First-principles data

| Formula | Case | Method | Remark | Overall reaction energy per atom removed [eV] |
|---|---|---|---|---|
| six-coordinate site of α-AlF3(01-12) | reaction Al* + 3 F* + PEt3(g) → Al vacancy + AlF3(PEt3)(g) at a top Al atom (originally bonded to 6 F), periodic surface cell, 1.92 nm² in area | ωB97M-V//r²SCAN+rVV10 | not checked against measurements | 3.88 |